[r2SCAN meta-GGA] trigonal Hg3YLu2 in P-3m1: calculated electronic band gap = 0.0 eV
[DFT (PBE)] SnF3 in R-3: density = 3.57 g/cc, E_hull (compound itself excluded from the hull) = -42 meV atom⁻¹, atomisation energy per atom = 4.08 eV atom⁻¹
[DFT (PBE)] antiperovskite Sr3SbN in Pm-3m: net magnetization = 0.0 Bohr magnetons per atom
[r2SCAN+rVV10] KCaCl3 in R3c: cell volume per atom = 29 Å³ per atom
[r2SCAN+rVV10] orthorhombic Cu3BaO4 in Cmmm: density = 5.55 g/cc, E_hull (compound itself excluded from the hull) = 20 meV atom⁻¹, atomisation energy per atom = 4.58 eV atom⁻¹
[r2SCAN meta-GGA] Rb4Fe10O17 in P-1 (remark: the magnetic order is undecided): net magnetization = 0.2 Bohr magnetons per atom
[r2SCAN meta-GGA] Ba8PdTe5O24 in R3m: density = 6.12 g/cc, atomisation energy per atom = 4.67 eV atom⁻¹
[DFT (PBE)] orthorhombic Co2YB6 in Cmmm: largest site-resolved magnetic moment = 0.23 μ_B, μ0M = 0.07 T, absolute value of the spin polarization at EF = 15 %, energy gain of the FM state over the most stable alternative spin configuration = 0.8 meV per magnetic atom